germanium (Ge)
functional: PBEsol0
calculated smallest direct gap: 0.716 eV

Ga2 In1 O6 Sc1 (R3), (0001) biaxial strain, ε = -1.5%
functional: DFT (PBEsol)
calculated smallest direct gap: 3.091 eV

Mo2 S7 Se1 W2 (Pm), uniaxial strain ε = -1% along [010]
functional: HSE06@PBE
calculated smallest direct gap: 1.798 eV

In1 Ni2 O6 Sb1 (R3), (0001) biaxial strain, ε = -2%
functional: r2SCAN meta-GGA
calculated smallest direct gap: 1.171 eV